| compound | symmetry | case | functional | remark | formation enthalpy [eV] |
|---|---|---|---|---|---|
| Al2CuCr | P4/mmm | neutral Cr vacancy (VCr), 32-atom supercell, referenced to the pure elements | DFT-LDA | doubtful: it includes the strain energy of another functional's geometry | 0.15 |
| In8P5Sb3 | Cm | neutral antisite Sb on the P sublattice (SbP) (site 1 of 5), 32-atom supercell, referenced to the pure elements | AM05 | doubtful: it includes the strain energy of another functional's geometry | 0.37 |
| AlCu2Ni | Cm | neutral Cu vacancy (VCu) (next to 3 Al and 9 Cu), 36-atom supercell, referenced to the pure elements | DFT-LDA | doubtful: it includes the strain energy of another functional's geometry | 1.39 |
| Pt2RhB | Pmmn | neutral Pt vacancy (VPt), 32-atom supercell, referenced to the pure elements | rev-vdW-DF2 | doubtful: it includes the strain energy of another functional's geometry | 1.36 |
| GaNbTiC | P-6m2 | neutral Ga vacancy (VGa) (next to 6 Ga and 6 Ti), 32-atom supercell, referenced to the pure elements | r²SCAN | - | 2.83 |
| Al4NiPt2Ru | I4/mmm | neutral antisite Ru on the Al sublattice (RuAl), 32-atom supercell, referenced to the pure elements | MACE-MPA-0 (machine-learned potential) | - | 2.32 |
| RhW3B3 | Cmcm | neutral antisite W on the Rh sublattice (WRh), 42-atom supercell, referenced to the pure elements | DFT-LDA | doubtful: it includes the strain energy of another functional's geometry | 1.04 |
| Ga5Cu6Sc3 | C2/m | neutral Ga vacancy (VGa) (5-fold site), 28-atom supercell, referenced to the pure elements | r²SCAN | - | 1.92 |
| Al5InBa5 | P-6m2 | neutral H interstitial (H_i), 33-atom supercell, referenced to the pure elements | DFT-LDA | doubtful: it includes the strain energy of another functional's geometry | -0.74 |
| Au2Mg4Ca | P42/mnm | neutral Mg vacancy (VMg), 28-atom supercell, referenced to the pure elements | PET-OMAD-S (machine-learned potential) | - | 1.14 |
| Sr3GeO5 | P-43m | neutral Sr vacancy (VSr), 36-atom supercell, referenced to the pure elements | MACE-MPA-0+D3(BJ) (machine-learned potential) | - | 6.41 |
| Zn6S5Se | P31m | neutral antisite Se on the S sublattice (SeS) (site 1 of 2), 36-atom supercell, referenced to the pure elements | HSE | doubtful: it includes the strain energy of another functional's geometry | 0.29 |